DFT results

hydroxylated monoclinic-phase HfO<sub>2</sub>(-111) at 2.3 terminal OH, 2.3 bridging OH and 2.3 H<sub>2</sub>O per nm², reaction O-H* + WF6 → O-WF5* + HF (first ligand exchange), lateral cell size 1.31 nm² by HSE06-D3(BJ)//r2SCAN+rVV10 (remark: r2SCAN+rVV10 missed its lab check on barriers; a higher saddle may lie on the way; other bonds change too) => effective barrier with desorption included (largest climb from any state to a later one along the reaction path) 1.21 eV
inward diffusion of H at the stepped Ru(10-15) surface, the most weakly bound atom of an adsorbed layer of 9.9 H atoms/nm² (10 per cell), with the others left on the surface, from its most stable site up to 2.15 Å deep to that 2.15 to 4.3 Å deep by BEEF-vdW on rescaled rev-vdW-DF2 geometries (remark: not checked against measurements) => overall activation energy (no ZPE) 0.63 eV
outward diffusion of F at the Si-terminated ZrSi2(021) surface, axes c < a < b, 1.6 F atoms/nm², from its most stable site up to 2.58 Å deep to that on the surface by r2SCAN+rVV10 on rescaled rev-vdW-DF2 geometries (remark: not checked against measurements) => overall activation energy (no ZPE) 0.39 eV
β-Si<sub>3</sub>N<sub>4</sub>(0001) with respective NH<sub>2</sub> and NH surface densities of 6.0 and 6.0 nm⁻², reaction N-H* + Al(OiPr)3 → N-Al(OiPr)2* + iPrOH (first ligand exchange), lateral cell size 1.50 nm² by r2SCAN+rVV10 (remark: this method missed its lab check on barriers; the path ends above the lowest product, and the step's own rise may be far lower) => effective barrier with desorption included (largest climb from any state to a later one along the reaction path) 2.35 eV
inward diffusion of H at the ferromagnetic Co(0001) surface, initial state: most stable surface site, final state: most stable subsurface site down to 2.15 Å, moving atom: the most weakly adsorbed of 7 H per cell (14.7 nm⁻²), others remain adsorbed by RPBE on rescaled rev-vdW-DF2 geometries (remark: not checked against measurements; the saddle leads to a state with another adatom moved) => overall activation energy (no ZPE) 0.71 eV
inward transport of atomic fluorine at the Al<sub>3</sub>Ti (110) facet terminated by aluminum, fluorine at 1.4 atoms per nm², moving from its lowest energy minimum at depths up to 2.15 Å to its lowest at depths of 2.15 to 5 Å by BEEF-vdW on rescaled rev-vdW-DF2 geometries (remark: not checked against measurements) => overall activation energy (no ZPE) 0.33 eV
(101)-oriented α-cristobalite SiO<sub>2</sub> with 4.9 single surface silanol groups per square nanometer, etch step (*NH)Si(CH3)3 + HF(g) + H2O(g) → *NH2 + H2O(g) + SiF(CH3)3(g) (HF breaking the last Si-N back bond, with H2O as the proton's relay), 1.63 nm² slab model by HSE06-D3(BJ)//r2SCAN+rVV10 with a ωB97M-V cluster correction (remark: r2SCAN+rVV10 missed its lab check on barriers; a better way to the gas may need less) => effective barrier (largest energy rise from an earlier to a later state along the pathway, including desorption) 1.20 eV
Cl migration at Cu(100) (toward the bulk), 1.7 Cl per nm², inward diffusion, most stable site on the surface to most stable site at 2.15–4.3 Å depth by r2SCAN+rVV10 on rescaled rev-vdW-DF2 geometries (remark: not checked against measurements; a lower route may have been missed; the saddle leads to a state with a displaced host atom) => overall activation energy (no ZPE) 6.40 eV
migration of the O atom from a deeper site toward the Sc-terminated (010) surface of ScSi, c < a < b, 5.2 O nm⁻² adsorbed layer with 3 atoms per cell, most weakly bound atom from its lowest-energy site at depth 2.15 to 4.3 Å to its lowest-energy site at depth 0 to 2.15 Å, other atoms of the layer left on the surface by RPBE on rescaled rev-vdW-DF2 geometries (remark: not checked against measurements; metastable, as a structure with a displaced host atom lies lower; the saddle leads to a state with a displaced host atom) => overall activation energy (no ZPE) 0.63 eV
bare r-TiO<sub>2</sub>(110) (r = rutile), etch step *Ti + *OH + HF(g) → *Ti-F + H2O(g) (HF turning OH into H2O; once the site has reacted with 1 HF), A = 1.15 nm² per surface cell by rev-vdW-DF2//r2SCAN+rVV10 (remark: not checked against measurements; a better way to the gas may need less; no saddle was found; sensitive to the slab's thickness) => overall activation energy with desorption included, taken as the largest climb from any state to a later one 1.49 eV
S migration at Mo(111) (toward the bulk), 1.9 S per nm², inward diffusion, most stable site on the surface to most stable site at 2.15–4.3 Å depth by RPBE on rescaled rev-vdW-DF2 geometries (remark: not checked against measurements; the saddle leads to a state with a displaced host atom) => overall activation energy (no ZPE) 6.49 eV
B out-diffusion at the W(100) surface, B coverage 1.2 nm⁻², lowest-energy subsurface site (depth ≤ 2.15 Å) → lowest-energy adsorption site by RPBE on rescaled rev-vdW-DF2 geometries (remark: not checked against measurements; a host atom moved far off its site; the saddle leads to a state with a displaced host atom) => overall activation energy (no ZPE) 0.72 eV